Crystal, System, Theory, Remark, "Dissociation energy to interstitial F 5.1 Å inside the GaN, Fermi level at the bottom of the GaN conduction band [eV]"
an N vacancy with added F near the interface of Al2SiO5 on GaN(0001), "0.8 Å into the GaN from interface 2, the N face, (000-1), of GaN against Al2SiO5", HSE, one site in one model; includes a wider rearrangement of the stack; its depth differs with its charge; not checked against measurements, 3.31